First-principles data

crystal  space group  case  method  result
trigonal ordered ZnS0.5Se0.375Te0.125  P3m1, #156  antimony atom occupying a sulfur lattice site (Sb_{S}) (site 3 of 4), on 1 of 12 sublattice sites  GGA-PBEsol  substitution energy 2.81 eV
tetragonal BaFe2Se4(100) slab  I4/m, #87  11.5 Å slab  r²SCAN  computed bandgap 0.00 eV